Calculated properties

r²SCAN run on HoScB4 (P6/mmm, No. 191) finished: electrical resistivity due to phonon scattering at room temperature in the direction of highest conductivity, calculated with r²SCAN = 11.64 μΩ·cm, resistivity anisotropy ρ_max/ρ_min (r2SCAN) = 1.07, r2SCAN electron-phonon resistivity at 77 K in the Ziman approximation = 0.83 μΩ·cm, phonon-limited temperature coefficient of resistivity α (300 K) = 0.503 % per K, r2SCAN Drude scattering time τ at room temperature = 14.2 fs, unscreened plasma frequency ωp from the r²SCAN functional = 5.38 eV
r²SCAN run on Ba2HfZrO6 (Fm-3m, No. 225) finished: calculated density = 7.22 g/cm3, E_compound − E_competing phases = 0 meV per atom, cohesive energy Ec = 6.94 eV atom⁻¹
r²SCAN run on CoFe2Te3 (Imm2, No. 44) finished: compression modulus = 47 GPa
r²SCAN, from the optical spectrum run on Sr5Sm2Rh (R-3m, No. 166) finished: conduction-electron plasma energy = 1.80 eV